Simulation summary

Formula  Symmetry  Theory  Drude plasma energy ħΩ_p [eV]  v$_{F}$,rms [×10⁵ m/s]  ρλ [×10⁻¹⁶ Ω m²]  Minimum plasma frequency [eV]  Largest principal plasma frequency [eV]  ρ$_{0λ}$ along the best axis [×10⁻¹⁶ Ω m²]
Ca3MgN2  C2/m  r2SCAN+rVV10  2.45  4.46  37.6  0.94  3.40  19.7